| Crystal | Symmetry | System | Theory | Remark | Result |
|---|---|---|---|---|---|
| wurtzite BeO | P63mc | C migration by the vacancy mechanism, path: the lowest for long-range travel within one plane, on O's site, paired with a vacancy of O, charge 0 | hybrid DFT (HSE06) | a rival form or path lies close; not checked against measurements | migration volume (positive if pressure raises the barrier) 4.0 Å³; biaxial strain sensitivity of the activation energy for migration, (001) plane, tension positive -112 meV/%; (∂Em/∂ε)_min over orientations, uniaxial stress along [100], tension positive -67 meV/%; max. dE_m/dε over orientations (uniaxial stress ∥ [100], tensile ε > 0) -10 meV/% |
| c-indium(III) oxide | - | vacancy-mediated N diffusion on the O sublattice, path: the lowest for long-range travel, charge +1 | hybrid DFT (HSE06) | a rival form or path lies close; not checked against measurements | migration volume (positive if pressure raises the barrier) 4.5 Å³; strain derivative of the migration barrier for biaxial strain in the (001) plane (tensile positive), minimum over orientations -105 meV/%; strain derivative of the migration barrier for biaxial strain in the (001) plane (tensile positive), maximum over orientations -12 meV/%; (∂Em/∂ε)_min over orientations, uniaxial stress along [110], tension positive -59 meV/%; max. dE_m/dε over orientations (uniaxial stress ∥ [110], tensile ε > 0) 9 meV/% |
| zinc-blende GaAs | F-43m | Al migration by the interstitial mechanism, path: the lowest for long-range travel, charge +1 | DFT (PBEsol) | a rival form or path lies close; the same calculation in r2SCAN missed its lab check | migration volume (positive if pressure raises the barrier) 5.2 Å³; biaxial strain sensitivity of the activation energy for migration, (001) plane, tension positive -25 meV/%; (∂Em/∂ε)_min over orientations, uniaxial stress along [110], tension positive -42 meV/%; max. dE_m/dε over orientations (uniaxial stress ∥ [110], tensile ε > 0) 18 meV/% |
| c-silicon | - | interstitial Ar (Arᵢ) diffusion, path: the lowest for long-range travel, charge 0 | DFT (r2SCAN) | a rival form or path lies close; this method missed its lab check | migration volume (positive if pressure raises the barrier) -0.4 Å³; biaxial strain sensitivity of the activation energy for migration, (001) plane, tension positive 3 meV/%; (∂Em/∂ε)_min over orientations, uniaxial stress along [110], tension positive -77 meV/%; max. dE_m/dε over orientations (uniaxial stress ∥ [110], tensile ε > 0) 79 meV/% |